Computed values

At the scalar-relativistic CCSD(T) level, an isolated neutral Ne–Ni atom pair (lowest state found, head-on (180° c.m. scattering), c.m. energies) (remark: not checked against measurements) shows a distance of closest approach r_0 at E = 3000 eV of 0.2655 Å.
According to scalar-relativistic LDA, an isolated neutral C–Lu atom pair (lowest state found, head-on (180° c.m. scattering), c.m. energies) (remark: not checked against measurements) has a distance of closest approach r_0 at E = 1000 eV of 0.4327 Å and a distance of closest approach r_0 at E = 3000 eV of 0.2874 Å.
According to scalar-relativistic r²SCAN, an isolated neutral O–Cs atom pair (lowest state found, head-on (180° c.m. scattering), c.m. energies) (remark: not checked against measurements) has a distance of closest approach r_0 at E = 1 eV of 1.563 Å, a distance of closest approach r_0 at E = 3 eV of 1.487 Å, a distance of closest approach r_0 at E = 10 eV of 1.338 Å, a distance of closest approach r_0 at E = 30 eV of 1.158 Å, a distance of closest approach r_0 at E = 100 eV of 0.932 Å and a distance of closest approach r_0 at E = 300 eV of 0.702 Å.
According to scalar-relativistic CCSD(T), an isolated pair of neutral S and Rb atoms (lowest electronic state found, head-on collision, by centre-of-mass energy) (remark: not checked against measurements) has a distance of closest approach r_0 at E = 1000 eV of 0.528 Å and a distance of closest approach r_0 at E = 3000 eV of 0.3508 Å.
At the scalar-relativistic MP2 level, an isolated pair of neutral Pt and Pb atoms (lowest electronic state found, head-on collision, by centre-of-mass energy) (remark: not checked against measurements) shows a distance of closest approach r_0 at E = 300 eV of 1.058 Å.
At the scalar-relativistic r²SCAN level, an isolated neutral Fe–Lu atom pair (lowest state found, head-on (180° c.m. scattering), c.m. energies) (remark: not checked against measurements) shows a distance of closest approach r_0 at E = 1 eV of 1.673 Å, a distance of closest approach r_0 at E = 3 eV of 1.588 Å, a distance of closest approach r_0 at E = 10 eV of 1.424 Å, a distance of closest approach r_0 at E = 30 eV of 1.246 Å, a distance of closest approach r_0 at E = 100 eV of 1.028 Å and a distance of closest approach r_0 at E = 300 eV of 0.830 Å.
According to scalar-relativistic LDA, an isolated neutral Ar–Hg atom pair (lowest state found, head-on (180° c.m. scattering), c.m. energies) (remark: not checked against measurements) has a distance of closest approach r_0 at E = 1 eV of 2.367 Å, a distance of closest approach r_0 at E = 3 eV of 2.064 Å, a distance of closest approach r_0 at E = 10 eV of 1.721 Å, a distance of closest approach r_0 at E = 30 eV of 1.422 Å, a distance of closest approach r_0 at E = 100 eV of 1.112 Å and a distance of closest approach r_0 at E = 300 eV of 0.861 Å.
At the scalar-relativistic MP2 level, an isolated neutral C–Cr atom pair (lowest state found, head-on (180° c.m. scattering), c.m. energies) (remark: not checked against measurements) shows a distance of closest approach r_0 at E = 1 eV of 1.207 Å, a distance of closest approach r_0 at E = 3 eV of 1.155 Å, a distance of closest approach r_0 at E = 10 eV of 1.043 Å, a distance of closest approach r_0 at E = 30 eV of 0.892 Å, a distance of closest approach r_0 at E = 100 eV of 0.702 Å and a distance of closest approach r_0 at E = 300 eV of 0.522 Å.
At the scalar-relativistic PBE0 level, an isolated neutral Na–Xe atom pair (lowest state found, head-on (180° c.m. scattering), c.m. energies) (remark: not checked against measurements; the basis may hold a barely bound electron too tightly) shows a distance of closest approach r_0 at E = 3000 eV of 0.3498 Å.
At the scalar-relativistic r²SCAN level, an isolated neutral He–N atom pair (lowest state found, head-on (180° c.m. scattering), c.m. energies) (remark: not checked against measurements) shows a distance of closest approach r_0 at E = 1000 eV of 0.1141 Å and a distance of closest approach r_0 at E = 3000 eV of 0.0505 Å.
According to scalar-relativistic LDA, an isolated neutral Ge–Sb atom pair (lowest state found, head-on (180° c.m. scattering), c.m. energies) (remark: not checked against measurements) has a distance of closest approach r_0 at E = 1 eV of 1.804 Å, a distance of closest approach r_0 at E = 3 eV of 1.736 Å, a distance of closest approach r_0 at E = 10 eV of 1.589 Å, a distance of closest approach r_0 at E = 30 eV of 1.382 Å, a distance of closest approach r_0 at E = 100 eV of 1.120 Å and a distance of closest approach r_0 at E = 300 eV of 0.892 Å.
At the scalar-relativistic ωB97M-V level, an isolated neutral Na–Ge atom pair (lowest state found, head-on (180° c.m. scattering), c.m. energies) (remark: not checked against measurements) shows a distance of closest approach r_0 at E = 1000 eV of 0.4435 Å and a distance of closest approach r_0 at E = 3000 eV of 0.2922 Å.